DFT results

| Formula | Symmetry | Case | Functional | Remark | Result |
|---|---|---|---|---|---|
| Al1 Co1 Li1 V1 | F-43m | - | PBEsol+DMFT | - | largest lasting moment of a d shell in the paramagnet 0.064 μB; largest instantaneous moment of a d shell 1.938 μB |
| Si1 Ti3 Zn2 Zr3 | P-62m | - | hybrid DFT (HSE06) | - | calculated band gap 0.00 eV |
| Ge1 Ni1 Pt1 Si1 | Pmm2 | under an applied pressure of 2.5 GPa | SevenNet-0 (machine-learned potential) | - | lowest optical phonon at the zone centre (negative if imaginary) 102.7 cm⁻¹ |
| Cu1 Ni2 W1 | P4/mmm | - | DFT (r2SCAN) | - | bulk modulus 225 GPa |
| Ag1 Au1 | I41/amd | - | DFT (r2SCAN) | - | resistivity from phonons at 300 K (in the basal plane) 3.392 μΩ cm; resistivity from phonons at 300 K (along c) 2.609 μΩ cm; electron-phonon coupling constant λ 0.183; electrons' mean free path at 300 K 32.30 nm |
| Tl2BaPtO4 | I-4m2 | - | hybrid DFT (HSE06) | without LO-TO splitting | top optical phonon 666 cm⁻¹ |
| O2 Po1 | Fm-3m | under biaxial strain of +1% in the (001) plane | DFT (r2SCAN) | without LO-TO splitting | top optical phonon 467 cm⁻¹ |
| Cd2 Hg1 Te4 Zn1 | P-4m2 | - | DD-r2SCANH | - | calculated smallest direct gap 1.302 eV |
| ilmenite-type CaPbO3 | R-3 | - | PBE0 | - | calculated band gap 3.66 eV |
| Bi1 Li2 Rb4 Sb1 | Amm2 | - | DFT (PBEsol) | doubtful | hole mass (harmonic mean over directions) 2.836 m_e |
| Ta2W5 | R-3m | - | OFR2 | - | energy of formation -0.10 eV per atom |
| MnGeN2 | P63/mmc | - | PET-OMat-S (machine-learned potential) | without LO-TO splitting | top optical phonon 652 cm⁻¹ |